DFT results

ScPdSn [No. 216], on the lattice of ScNiSn | DFT-LDA | DOS near E_F (about ±0.2 eV): 0.897 states/eV per atom | mean magnitude of the group velocity on the Fermi surface: 3.396 10⁵ m/s
Sr2BiH2 [No. 139], on the lattice of Sr2BiF2 | DFT (r2SCAN) | DOS near E_F (about ±0.2 eV): 0.151 states/eV per atom
Zr3Mo3N4 [No. 155] | WC | DOS near E_F (about ±0.2 eV): 0.530 states/eV per atom
TaZn [No. 123] | WC | DOS near E_F (about ±0.2 eV): 0.389 states/eV per atom | mean magnitude of the group velocity on the Fermi surface: 6.884 10⁵ m/s | direction-averaged ω_p: 5.966 eV | free-carrier plasma energy in the ab plane: 6.807 eV | orientationally averaged ρλ figure of merit: 10.30 10⁻¹⁶ Ω m² | ab-plane ρ × λ: 8.100 10⁻¹⁶ Ω m²